{"compound": "SrGa2", "space_group": "P6/mmm", "system": "(10-11) surface", "method": "r2SCAN meta-GGA", "remark": "on (10−11), next to Ga and Sr", "DFT-r2SCAN reaction barrier for H2 dissociation from the adsorbed molecular precursor [eV]": 0.14, "kinetic barrier to dissociative adsorption of H2 gas with the r2SCAN meta-GGA [eV]": 0.054, "r2SCAN energy of H2 fragments coadsorbed on neighboring sites [eV]": -0.81, "r2SCAN transition-state energy for H2 dissociation [eV]": 0.05}